DFT results

- rhombohedral intermetallic Zr2Ni17 in R-3m: r²SCAN density 8.79 g/cm³, energy above competing phases 44 meV/atom, cohesive energy 4.91 eV/atom, states at Fermi level 1.014 per eV per atom
- tetragonal lithium titanium sulfide Li4TiS4 in I-42m: HSE calculated band gap 3.49 eV
- hexagonal intermetallic ScNi3Ga2 in P6_3/mmc: r²SCAN density 7.45 g/cm³, energy above competing phases -16 meV/atom, cohesive energy 4.50 eV/atom, states at Fermi level 0.45 per eV per atom
- hollandite titanium dioxide, nonmagnetic calculation: r2SCAN+U calculated band gap 3.15 eV; vs experimental value: TiO2 (phase not stated): band gap 3.04 eV
- Cu5O2(AsO4)2 in P-1: HSE bulk modulus in HSE06 82 GPa, shear modulus in HSE06 44 GPa, Young's modulus in HSE06 111 GPa
- hexagonal cesium dysprosium oxide CsDyO2 in P6_3/mmc: r2SCAN+rVV10 volume 18.2 Å³ per atom
- BaVOF4 in Fdd2: r2SCAN+U shear modulus 25 GPa, Young's modulus 64 GPa
- Ba3MoN4 in Pbca, (010) surface: r²SCAN surface energy 0.64 J/m²